Formula	Symmetry	Case	Functional	Electronic density of states near the Fermi level (within about 0.2 eV) [states/eV per atom]	Mean in-plane normal stress in the tension-positive convention [GPa]
monoclinic Zn2Al5	C2/m	(001) in-plane biaxial strain of +3%	r2SCAN meta-GGA	0.349	4.414